We ran GGA-PBEsol on diffusion of Zn-site Si via Zn vacancies in zinc oxide (path: the lowest for long-range travel within one plane, charge 0) (remark: a rival form or path lies close; not checked against measurements) and found that its pressure derivative of the migration barrier, dE_m/dP is -3.1 Å³, its slope of migration energy vs. tensile biaxial strain in the (001) plane is 11 meV/%, its smallest signed change in migration barrier per unit tensile strain over all orientations, uniaxial stress along [100] is -7 meV/% and its upper limit over orientations of the slope of hopping barrier versus tensile strain, uniaxial loading along [100] is 23 meV/%.

When H2 adsorbed on a full inhibitor layer of benzaldehyde (bound by benzaldehyde → C7H5O* + ½ H2; 2.0 per nm²) on bare molybdenum(110) (A = 1.54 nm², P = 10 Pa) is calculated with transition-state theory on rev-vdW-DF2//r2SCAN+rVV10 (remark: r2SCAN+rVV10 missed its lab check on layers' densities and losses), the log10 of the equilibrium fractional coverage of the molecular (non-dissociated) precursor state at 250 °C, ignoring its reactions is -8.2.

We ran HISS + transition-state theory with r2SCAN prefactors on vacant O site in amorphous In–Zn oxide (In:Zn = 1:3) (realization no. 2 of the 153-atom cell) (remark: a learned potential made the glass; not checked against measurements; the highest saddle's energy is only estimated) and found that its log10 of the defect diffusivity in cm²/s, charge +2, 100 °C is -25.7, its log10 of the defect diffusivity in cm²/s, charge +2, 200 °C is -20.5, its log10 of the defect diffusivity in cm²/s, charge +2, 300 °C is -17.2 and its log10 of the defect diffusivity in cm²/s, charge +2, 400 °C is -14.8.

When the reaction HI* + Cl* → HCl* + I* on Ru(0001) precovered with 7.9 Cl per nm² (surface cell area 1.02 nm²) is calculated with rev-vdW-DF2 (remark: this method missed its lab check on clean surfaces' barriers; an adsorbed state may be short-lived; the barrier may be too high, as the path starts above the reactants' lowest state), the activation energy relative to the separately adsorbed reactants is 0.80 eV.

We ran r2SCAN on r2SCAN+rVV10 geometries on a C atom (bonded to 3 H and C; 0.4 Å above the adsorbate-free surface's top heavy atom) of intact adsorbed SiMe3(NEt2) on dehydrated amorphous SiO2 surface exposing strained silicon atoms and bearing 1.4 free OH groups per square nanometer (coverage 0.69 × 10¹⁴ cm⁻²) (remark: one small patch, and a learned potential made the glass; the surface is metastable, as it has a lower form) and found that its initial-state Bader charge of C (no core hole) is -0.01 e, its Q_Bader of C (final state, incl. core-hole charge) is -1.12 e and its number of electrons gained by the adsorbate on core-hole formation from Bader analysis, which overestimates the charge transfer is 0.07.

When HfCl4 adsorbed on a full inhibitor layer of tris(dimethylamino)(methyl)silane (bound by SiMe(NMe2)3 → SiC5H15N2* + C2H6N*; 1.3 per nm²), less one molecule per cell, on bare tungsten(110) (1.48 nm² supercell) is calculated with transition-state theory on r2SCAN+rVV10 (remark: not checked against measurements; with estimated vibrations), the Arrhenius activation energy E_a,des for desorption of the intact molecule, T = 250 °C is 3.19 eV, the log10 of the attempt frequency for molecular desorption in s⁻¹ at 250 °C is 18.3, the lg(k_des/s⁻¹), molecular desorption, T = 150 °C is -19.6, the lg(k_des/s⁻¹), molecular desorption, T = 250 °C is -12.4 and the lg(k_des/s⁻¹), molecular desorption, T = 350 °C is -7.5.

We ran RPBE on r2SCAN geometries on Pd substituting for Ti in amorphous Ti42C17N41 (mean of the per-site values) (remark: not checked against measurements; a learned potential made the glass) and found that its substitution energy with bulk Pd and bulk Ti as reference states is 3.73 eV.

When Cl trapped at a vacancy in Rh (Fm-3m) is calculated with PBEsol on rescaled r2SCAN geometries (remark: not checked against measurements; the small cell strains the interstitial, raising its energy), the log10 of the vacancy concentration per host atom required to trap 50% of the Cl at 100 °C is -64.6, the log10 of the vacancy concentration per host atom required to trap 50% of the Cl at 400 °C is -36.8 and the log10 of the vacancy concentration per host atom required to trap 50% of the Cl at 800 °C is -23.9.

When an O-site vacancy (V_O) in rutile tin dioxide (P4_2/mnm) (charge +1, spin 1/2, about C2v symmetry, nucleus: Sn with 5 O at 1.98 to 2.04 Å, 3.98 Å from the atom with the most spin) is calculated with r2SCAN on HSE06 geometries, the net unpaired spin inside the atomic Voronoi polyhedron is 0.095 electrons.

When an O atom (bonded to 3 In and 1 Ga; 3.34 Å from the defect) at an O vacancy (charge +2; the missing O was bonded to 1 In, 2 Ga and 1 Zn; nearest metals Ga at 2.3 Å, In at 2.4 Å, Ga at 2.5 Å, Ga at 2.8 Å and Zn at 2.9 Å) in InGaZnO4 with an amorphous structure is calculated with HSE06 on r2SCAN geometries (remark: such values missed their lab check; a learned potential made the glass), the ¹⁷O quadrupolar coupling constant C_Q is 2.48 MHz.

We ran PBE0-D3(BJ)//ωB97X-D3(BJ) on the ionizing electron–IrBr(CO) collision in the gas phase that yields the IrBr cation, a neutral CO fragment and 2 free electrons (remark: not checked against measurements) and found that its reaction threshold energy from thermochemistry at 0 K is 11.58 eV.

When the θ-CuAl2(110)/H (8.2 nm⁻²)/θ-CuAl2(110) junction with Al termination below and Al2 termination above (stacking from bottom to top, close-packed rows parallel) is calculated with GGA-PBEsol (remark: the same calculation in r2SCAN missed its lab check; an idealized interface), the work of separation at the weakest cut is 1.87 J/m².

When gaseous BH2(NHtBu) (name: (tert-butylamino)borane) is calculated with ωB97X-D3(BJ), the Hirshfeld charge q(B) is 0.10 e, the Hirshfeld charge on each terminal H atom bonded to the central B is -0.07 e and the Hirshfeld charge on the tert-butylamido ligand is 0.04 e.

We ran r²SCAN on an In atom (neighbours O at 2.07, 2.09, 2.18 and 2.31 Å; H at 1.91 Å; nearest metal In at 3.33 Å; 1.91 Å from the defect) at interstitial H (charge -1; as H on metal; nearest metals In at 1.9 Å, In at 2.0 Å, Ga at 2.8 Å, In at 3.0 Å and In at 3.1 Å) in a-In–Ga–Zn–O with cation ratio In:Ga:Zn = 4:1:1 (remark: not checked against measurements; a learned potential made the glass; usually not the lowest form at this charge; without the cell's charged background, about 0.2 eV higher per unit of positive charge; with the core hole its sign may differ) and found that its ΔE_B(In 1s, initial state) with respect to the pristine-film In average is -0.06 eV and its initial-state chemical shift of the In 1s XPS binding energy from the same atom's defect-free value is -0.28 eV.

We ran LC-ωPBE-D3(BJ)/SMD//B3LYP-D4 with no outer waters on the aqueous conversion of [Co(H3SiO4)(H2O)5]²⁺ (octahedral, singlet, ligand bound by 1 O, protonated at O ×3) to [Co(H3SiO4)(H2O)5]²⁺ (octahedral, quintet, ligand bound by 1 O, protonated at O ×3) (ligand, in any protonation state: silicate) (remark: not checked against measurements) and found that its standard Gibbs energy change at 25 °C is 3.3 kJ/mol.

We ran r2SCAN+rVV10 on a surface Ir atom (bonded to 9 Ir, and to C of the adsorbate; 0.2 Å above the adsorbate-free surface's top heavy atom; one of 2 alike) beside intact adsorbed benzotriazole on clean (111) surface of iridium (coverage 0.98 × 10¹⁴ cm⁻²) and found that its shortest Ir–Ir bond length is 2.69 Å, its maximum bond distance r_max(Ir–Ir) is 2.79 Å and its iridium–carbon bond distance to the adsorbate is 2.22 Å.

When Zr3Al (Pm-3m) (r2SCAN structure) is calculated with LAK + Boltzmann transport with a constant mean free path (remark: the same calculation in r2SCAN missed its lab check; the mean Hall coefficient's sign depends on the scattering that is assumed), the ordinary R_H at 295 K (low-field limit, negative if electron-like) is 3.19 ×10⁻¹⁰ m³/C.

When gas-phase dissociative attachment (e + Mo(PH3) → PH3 + Mo⁻) is calculated with r2SCAN-D4//ωB97X-D3(BJ) (remark: not checked against measurements; a species has a lower, rearranged form), the reaction threshold energy from thermochemistry at 0 K is -0.13 eV.

When the gas-phase reaction BCl3 + H2O → BCl2(OH) + HCl is calculated with r2SCAN-D4//PBE0-D3(BJ) (remark: not checked against measurements; the barrier from the reactants' complex may be much higher), the Δ‡H (one step, 298 K, from separated reactants) is 24.7 kJ/mol.

We ran rev-vdW-DF2 on PO(ads) on IrSi(011) (b < a < c setting) with outermost Si layer and found that its smallest bond length between O of the adsorbate and Si of the surface is 1.72 Å, its smallest bond length between P of the adsorbate and Ir of the surface is 2.32 Å, its smallest bond length between P of the adsorbate and Si of the surface is 2.68 Å and its d_O–P of the adsorbed species is 1.68 Å.

When polar orthorhombic (Pca21) ZrO2 with Ga on 6.25% of the cation sites and compensating vacancies on 1.56% of the O sites ((111) film at +2% biaxial strain, one quasi-random Zr30Ga2O63 cell, single domain, axis 1 the long one and 3 along the polarization as counted from fluorite) is calculated with r²SCAN (remark: not checked against measurements; the polar phase is strongly distorted), the piezoelectric coefficient e33 is -1.70 C/m², the piezoelectric coefficient e31 is -3.20 C/m², the piezoelectric coefficient e32 is -3.06 C/m², the piezoelectric coefficient e15 is -0.40 C/m² and the piezoelectric coefficient e24 is 0.98 C/m².

We ran r2SCAN (VASP) on B substituting for Si at the I3-type (T2) stacking fault on the (0001) plane of hexagonal silicon (P6_3/mmc) (in the q = -1 charge state) and found that its net atomic charge of B from Bader analysis, site nearest the fault plane is -1.2 e, its closest boron–silicon contact at the position nearest the plane of the fault is 2.075 Å, its B off-site displacement (site nearest the fault plane) is 0.01 Å, its Bader charge on B in the bulk-like region far from the fault is -1.2 e, its minimum B–Si distance far from the fault plane is 2.076 Å and its off-center displacement of B far from the fault is 0.00 Å.

When a single copper adatom on copper (111) with bismuth on a quarter of the top-layer lattice sites is calculated with GGA-PBEsol (remark: the same calculation in r2SCAN+rVV10 missed its lab check on metal adatoms; the added element's arrangement is assumed), the E_ad, free-atom reference (negative for exothermic adsorption) is -2.942 eV.

We ran HSE06 on interstitial Cl in a stack of amorphous Al2O3 between Mo(110) electrodes (2.6 Å from the electrode's outer plane at interface 1, 8.9×10¹³ per cm²) (remark: one site in one model; not checked against measurements) and found that its defect formation energy at the electrode Fermi level, referenced to Cl2 molecules is -1.53 eV.